First-principles data

GW (G0W0@r2SCAN) predicts that rhombohedral CuInO$_6$Si$_2$ (space group R3) (+0.5% (0001) biaxial strain) has a computed energy band gap of 2.10 eV.
hybrid DFT (HSE06) gives tetragonal tantalum monoarsenide (TaAs) (space group I4$_1$md) (uniaxial strain ε = +2% along [100]) a computed energy band gap of 0.00 eV.
BEEF-vdW predicts that KLuTe2 (space group R-3m) has a computed energy band gap of 1.55 eV.
SOGGA predicts that monoclinic Pt$_3$S$_8$Sn (space group C2/m) has a computed energy band gap of 0.73 eV.
hybrid DFT (HSE06) gives hexagonal Al$_4$Pd$_2$Sc$_3$ (space group P$\bar{6}$) a computed energy band gap of 0.00 eV.
PBEsol+SOC predicts that rhombohedral LaPt$_5$ (space group R3m) has a computed energy band gap of 0.00 eV. Experimentally, LaPt5 (CaCu5 type, P6/mmm) has a band gap of 0 eV (a metal, no gap).
hybrid DFT (HSE06) predicts that CaRhAs (space group P42/mmc) has a computed energy band gap of 0.00 eV.
DFT (PBEsol) gives tetragonal Al$_{12}$Cu$_2$LaSr (space group I4/mmm) (using the SrLaCu$_2$Ga$_{12}$ cell parameters) a computed energy band gap of 0.00 eV.
evGW@r2SCAN predicts that orthorhombic AuOSY (space group Cmme) (-1% (001) biaxial strain) has a computed energy band gap of 0.89 eV.
DFT (PBEsol) gives orthorhombic Al$_2$CoCu$_2$Nb (space group Pmma) (uniaxial strain ε = -2% along [010]) a computed energy band gap of 0.00 eV.
DFT (PBEsol) predicts that MnAgIn2Te4 (space group I-42m) (-3% biaxial strain in the (001) plane) has a computed energy band gap of 0.00 eV.
hybrid DFT (HSE06) gives tetragonal Ag$_6$CaSb$_2$ (space group P4/mmm) a computed energy band gap of 0.00 eV.
M06-SX predicts that monoclinic Cd$_2$HgMg$_3$Te$_6$ (space group Cm) (uniaxial strain ε = +3% along [100]) has a computed energy band gap of 1.88 eV.
r2SCAN+D3(BJ) gives orthorhombic N$_3$Sc$_2$Ti (space group Cmmm) a computed energy band gap of 0.00 eV.
r2SCAN+D3(BJ) predicts that monoclinic Cl$_3$F$_3$GeSi (space group C2/m) has a computed energy band gap of 5.44 eV.
DFT-LDA predicts that orthorhombic indium(II) sulfide (InS) (space group Pnnm) (uniaxial strain ε = +1.5% along [100]) has a computed energy band gap of 1.61 eV. As measured, unstrained InS (orthorhombic, Pnnm) has a band gap of 1.9 eV.
LC-ωPBE predicts that wolframite-type manganese(II) molybdate (space group P2/c) (-2.25% biaxial strain parallel to (001), zero out-of-plane strain) has a computed energy band gap of 6.04 eV.
PBEsol+DMFT gives Zr4CoSi4 (space group C2/m) a computed energy band gap of 0.00 eV.
HSE06+D3(BJ) gives monoclinic ethanenitrile (C$_2$H$_3$N) (space group P2$_1$/c) (pressure: 1.5 GPa) a computed energy band gap of 8.13 eV.
HSE06+D3 gives triclinic C$_2$H$_4$FNS (space group P$\bar{1}$) (pressure: 2 GPa) a computed energy band gap of 3.89 eV.
AM05 gives Ag2PbSiO4 (space group I-4) (at 16 GPa) a computed energy band gap of 1.36 eV.
mBEEF predicts that orthorhombic cobalt monoboride (CoB) (space group Pnma) has a computed energy band gap of 0.00 eV. In experiments on it, the band gap is 0 eV (a metal, no gap).
hybrid DFT (HSE06) predicts that HfTi5Sn2O (space group Cm) (on the lattice of Ti5CrSn2O) has a computed energy band gap of 0.00 eV.
mBEEF predicts that bromoform (CHBr$_3$) (space group P6$_3$) (pressure: 8 GPa) has a computed energy band gap of 3.90 eV.